DFT results

Si(100)-(2×1):H with one H bonded to each Si of every dimer, band of the umbrella of CH3 bonded to C (mixed with the wag of CH2 bonded to C and N; one mode per cell) at the reacting site after the step Si-H* + Hf(NEtMe)4 → Si-NEtMe* + HfH(NEtMe)3, 1.2 nm² cell / DFT-PBEsol (remark: not checked against measurements; the product may have lower forms; rough, from few k-points) / IR intensity per cell summed over both in-plane directions: 11 km/mol